crystal & symmetry & system & theory & surface energy averaged over both terminations [J/m2] & isotropic part of the mean tensile surface stress [N/m] \\
\hline
CoIr3 & I4/mmm & (001) surface, ending in 2 Ir over CoIr and, on the other side, ending in CoIr over 2 Ir & r²SCAN & 3.10 & 3.8 \\